BiSbTe3 in Cm, Cm order with 56% unlike pairs by PET-OMat-S+D3(BJ) (machine-learned potential) => energy relative to the Cm order with 41% unlike pairs 0.937 meV/atom